Computed values

When the (111) surface plane of Zr3Al (Pm-3m) (t_film = 10.1 Å) is calculated with DFT (PBEsol) (remark: doubtful: it includes the strain energy of another functional's geometry), the surface energy γ is 1.87 J m⁻².
When the (010) surface plane of YScN2 (C2/m) (t_film = 8.3 Å) is calculated with MACE-MPA-0 (machine-learned potential), the surface energy γ is 2.23 J m⁻².
When the (001) surface plane of molybdomenite (PbSeO3) (t_film = 6.4 Å) is calculated with DFT (PBE), the surface energy γ is 0.08 J m⁻².
We ran DFT (PBEsol) on the (001) surface plane of Ti3CN2 (I4/mmm) (t_film = 19.1 Å) and found that its surface energy γ is 1.33 J m⁻².
When the (010) surface plane of ordered Ge0.5Si0.5O2 (P21/c) (t_film = 4.4 Å) is calculated with DFT (PBEsol) (remark: doubtful: it includes the strain energy of another functional's geometry), the surface energy γ is 1.09 J m⁻².
When the (100) surface of ZrPtGe2 (Pmn21) (8.2 Å film) is calculated with PW91 (remark: doubtful: it includes the strain energy of another functional's geometry), the surface energy γ is 1.21 J m⁻².
When the (110) surface plane of zinc-blende GaSb (F-43m) (t_film = 13.2 Å) is calculated with PBE+rVV10L (remark: doubtful: it includes the strain energy of another functional's geometry), the surface energy γ is 0.58 J m⁻².
We ran DFT (PBEsol) on the (11-20) surface plane of HfZrTiN3 (P3m1) (t_film = 9.4 Å) and found that its surface energy γ is 2.84 J m⁻².